Simulation summary

formula  system  theory  remark  quadrupole coupling constant CQ of ⁹⁹Tc [MHz]
β-silicon nitride  Tc replacing Si (Tc(Si)), charge +1, spin 1, about Cs symmetry, nucleus: Tc with 4 N at 1.83 to 1.92 Å, part of the defect and with the most spin  r²SCAN on HSE06 geometries  not checked against measurements  18.0